DFT results

According to DFT (r2SCAN), a neutral Ta vacancy defect in TaMnCa2O6 in P2_1/m, monoclinic (40-atom supercell, referenced to the pure elements) has an E_f of 11.05 eV.

According to PET-OMAD-S (machine-learned potential), ordered Sn0.2Ge0.8S0.8Te0.2 in R3m, rhombohedral (remark: without LO-TO splitting) has a highest-frequency Γ mode without LO–TO splitting of 254 cm^-1.